Relaxed structures from a DFT study of Al on La's site next to N on O's site in La2O3 (P-3m1)

They can include metastable forms and reference structures, such as a clean host or a free molecule. Learned potentials proposed many of the starting structures, and made any amorphous part.

A periodic cell (AlLa47NO71, charge +2, net moment 1 μB), relaxed in r2SCAN:
120
Lattice="0 13.632 0 11.8057 -6.816 0 0 -6.816 -12.2535" pbc="T T T"
O 5.914 -7.96 -11.391
O 3.958 -4.531 -11.417
O 5.903 -1.19 -11.369
O 0.049 2.273 -11.39
O 3.935 2.291 -11.443
O 7.772 2.255 -11.37
O 11.776 -11.377 -11.322
O 9.815 -7.946 -11.278
O 7.921 -4.545 -11.265
O 1.955 -1.189 -11.345
O 9.851 -1.123 -11.338
O 1.971 5.699 -11.35
La 1.989 -5.628 -10.759
La 5.849 1.064 -10.752
La 3.953 4.548 -10.783
La 7.858 -9.102 -10.7
La 11.786 -9.106 -10.66
La 5.909 -5.672 -10.708
La 9.898 -5.675 -10.672
La 3.935 -2.307 -10.703
La 7.886 -2.256 -10.659
La 11.797 -2.276 -10.748
La 1.988 1.089 -10.747
La 9.783 1.145 -10.695
O 9.796 -10.265 -9.189
O 3.955 -6.81 -9.188
O 2.017 -3.524 -9.159
O 7.804 0.02 -9.191
O 0.089 0.073 -9.172
O 3.929 0.064 -9.217
O 2.04 3.433 -9.174
O 7.795 -6.852 -9.128
O 5.849 -3.462 -9.141
O 9.988 -3.357 -9.133
O 5.768 3.486 -9.133
O 0.022 6.789 -9.149
La 1.96 5.717 -7.974
La 9.822 -7.96 -7.682
La 7.855 -4.564 -7.685
La 5.904 -1.115 -7.652
La 7.868 2.244 -7.68
La 0.039 2.304 -7.662
La 3.938 2.356 -7.722
La 5.919 5.673 -7.741
La 0.012 9.065 -7.679
La 3.925 -4.561 -7.634
La 9.906 -1.167 -7.646
La 1.981 -1.074 -7.64
O 9.844 -5.676 -7.058
O 0.027 -2.263 -7.062
O 5.906 -5.741 -6.952
O 3.925 -2.271 -6.99
O 7.874 -2.282 -7.047
O 9.845 1.112 -7.034
O 5.824 1.179 -6.974
O 7.856 4.535 -7.027
O 2.07 1.21 -6.937
O 0.19 4.639 -6.874
O 3.793 4.677 -6.87
O 1.955 7.813 -6.893
O 9.844 -7.959 -5.26
O 11.792 -4.564 -5.275
O 7.891 2.233 -5.27
O 3.948 -4.564 -5.16
O 7.851 -4.577 -5.238
O 9.833 -1.17 -5.24
O 1.972 -1.067 -5.195
O 5.912 -1.106 -5.214
O 11.788 2.3 -5.248
Al 4.247 4.501 -5.152
O 5.762 5.429 -5.174
O 4.043 2.741 -5.017
La 5.939 -5.739 -4.596
La 9.848 -5.695 -4.594
La 7.865 -2.284 -4.585
La 0.007 -2.237 -4.589
La 3.943 -2.243 -4.571
La 9.839 1.106 -4.579
La 7.895 4.487 -4.564
La 11.759 -2.335 -4.477
La 5.911 1.2 -4.545
La 2.002 1.262 -4.532
La 1.902 8.043 -4.521
N 3.149 5.73 -4.128
O 3.834 6.606 -3.307
O 0.037 6.757 -3.178
O 5.924 -3.435 -3.066
O 9.894 -3.387 -3.143
O 3.952 0.124 -3.128
O 9.837 3.396 -3.059
O 7.829 6.74 -3.134
O 1.95 10.178 -3.124
O 11.794 -6.793 -3.049
O 7.89 -0.007 -3.041
O 1.603 3.316 -2.978
O 6.201 3.312 -2.889
La 7.794 -4.573 -1.568
La 1.942 -1.077 -1.58
La 5.943 -1.107 -1.578
La 3.981 2.291 -1.621
La 5.96 5.53 -1.596
La 1.899 5.565 -1.572
La 9.836 5.681 -1.554
La 0.011 9.089 -1.56
La 3.92 9.154 -1.579
La 11.764 -4.562 -1.53
La 9.81 -1.141 -1.519
La 7.91 2.266 -1.516
O 3.924 -2.238 -0.982
O 1.999 7.889 -0.996
O 5.815 7.858 -1.03
O 9.745 -5.69 -0.894
O 7.878 -2.299 -0.898
O 1.991 1.148 -0.911
O 5.914 1.126 -0.878
O 9.911 1.099 -0.861
O 3.922 4.543 -0.945
O 0.014 11.366 -0.923
O 11.738 -2.266 -0.819
O 7.919 4.549 -0.813

A periodic cell (AlLa47NO71, charge -1), relaxed in r2SCAN:
120
Lattice="0 13.632 0 11.8057 -6.816 0 0 -6.816 -12.2535" pbc="T T T"
Al 1.935 -5.658 -11.584
O 5.92 -7.965 -11.414
O 9.871 -7.978 -11.35
O 1.99 -7.466 -11.37
O 3.529 -4.799 -11.366
N 0.332 -4.732 -11.369
O 5.864 -1.166 -11.354
O 9.825 -1.159 -11.409
O 1.977 -1.109 -11.421
O 0.002 2.322 -11.358
O 7.834 -4.574 -11.336
O 7.905 2.244 -11.344
O 3.937 2.319 -11.35
La 7.886 -9.104 -10.712
La 5.784 -5.712 -10.703
La 9.85 -5.681 -10.703
La 0.089 -2.404 -10.747
La 3.85 -2.37 -10.718
La 7.861 -2.283 -10.712
La 5.9 1.128 -10.705
La 10 1.124 -10.738
La 1.964 1.154 -10.712
La 0.047 4.662 -10.715
La 3.898 4.662 -10.712
O 5.745 -3.503 -9.293
O 1.966 3.594 -9.305
O 9.915 -10.273 -9.237
O 7.867 -6.84 -9.179
O 9.831 -3.416 -9.185
O 7.813 -0.066 -9.152
O 3.917 0.025 -9.19
O 0.02 0.096 -9.162
O 5.906 3.413 -9.19
O 4.224 -6.98 -9.104
O 2.043 -3.061 -9.077
O 11.562 -0.234 -9.064
La 0.018 9.082 -7.787
La 9.854 -7.961 -7.718
La 7.86 -4.591 -7.692
La 3.917 -4.539 -7.741
La 11.772 -4.535 -7.693
La 9.828 -1.155 -7.689
La 1.981 -1.111 -7.696
La 5.902 -1.128 -7.705
La 7.897 2.245 -7.714
La 3.968 2.298 -7.699
La 1.942 5.708 -7.748
La 5.909 5.672 -7.687
O 1.962 7.968 -7.096
O 11.793 -9.095 -7.037
O 5.898 -5.658 -6.993
O 9.829 -5.689 -7.02
O 3.972 -2.273 -6.992
O 7.814 -2.342 -7.038
O 5.907 1.14 -7.035
O 1.977 1.234 -7.028
O 9.853 1.155 -7.026
O 0.018 4.516 -6.975
O 3.901 4.531 -7.005
O 7.92 4.499 -7.041
O 9.825 -7.961 -5.26
O 1.956 5.726 -5.268
O 0.01 9.086 -5.281
O 3.922 -4.554 -5.247
O 7.865 -4.573 -5.216
O 11.786 -4.555 -5.206
O 1.975 -1.109 -5.21
O 5.935 -1.134 -5.249
O 9.818 -1.135 -5.21
O 3.959 2.271 -5.216
O 7.888 2.257 -5.239
O 5.915 5.671 -5.213
La 11.796 -9.09 -4.623
La 5.885 -5.686 -4.581
La 9.831 -5.706 -4.568
La 3.962 -2.273 -4.608
La 7.873 -2.305 -4.583
La 5.925 1.12 -4.593
La 9.865 1.144 -4.597
La 1.968 1.168 -4.61
La 7.876 4.526 -4.592
La 0.012 4.554 -4.586
La 3.905 4.565 -4.609
La 1.955 7.972 -4.603
O 11.753 -6.877 -3.102
O 5.879 -3.395 -3.055
O 9.796 -3.406 -3.057
O 4.014 -0.025 -3.102
O 9.867 3.415 -3.058
O 1.997 3.477 -3.146
O 0.013 6.848 -3.068
O 1.96 10.229 -3.07
O 7.834 0.011 -3.008
O 5.921 3.382 -3.043
O 3.923 6.801 -3.045
O 7.883 6.786 -3.039
La 1.967 -1.157 -1.698
La 3.969 2.279 -1.687
La 11.781 -4.534 -1.605
La 5.905 -1.134 -1.573
La 1.978 5.697 -1.579
La 9.839 5.667 -1.574
La 7.878 -4.559 -1.539
La 9.836 -1.137 -1.548
La 7.854 2.249 -1.534
La 5.897 5.664 -1.546
La 0 9.108 -1.544
La 3.936 9.107 -1.539
O 1.997 1.126 -1.173
O 9.851 -5.676 -0.923
O 7.877 -2.286 -0.895
O 3.878 -2.241 -0.891
O 9.842 1.139 -0.883
O 5.847 1.164 -0.87
O 0.001 4.535 -0.945
O 3.935 4.475 -0.897
O 7.86 4.524 -0.891
O 5.894 7.944 -0.89
O 1.97 7.975 -0.898
O 0.067 11.396 -0.886
